Calculated properties

One impact of a neutral 25 eV Ar atom on Si(100)-(2×1), with one Cl on each dimer atom, after 3.4 exchanges per nm² of Cl for F (incident along the normal, on a line that passes 1.55 Å from F 1.5 Å above the top and 1.89 Å from Si at the top, slab at 0 K, depths below the host's highest atom, negative above it) was studied in r²SCAN molecular dynamics (remark: one trajectory, not a mean), where its substrate kinetic energy Ek at 482.5 fs equals 8.36 eV and its substrate kinetic energy Ek at 524.5 fs equals 8.58 eV.

Within r²SCAN molecular dynamics, one impact of a neutral 5 eV H atom on rearranged form of bare β-Si3N4(0001) (incident along the normal, aimed at a point 0.1 Å from the highest Si atom, on a line that passes 0.10 Å from Si 0.6 Å below the top and 1.66 Å from N at the top, slab at 0 K, depths below the host's highest atom, negative above it) (remark: one trajectory, not a mean) is found to have a substrate kinetic energy Ek at 0.3 fs of 0.00 eV, a substrate kinetic energy Ek at 2.3 fs of 0.00 eV, a substrate kinetic energy Ek at 4.3 fs of 0.00 eV, a substrate kinetic energy Ek at 6.4 fs of 0.02 eV, a substrate kinetic energy Ek at 7.6 fs of 0.12 eV and a substrate kinetic energy Ek at 10.1 fs of 0.48 eV.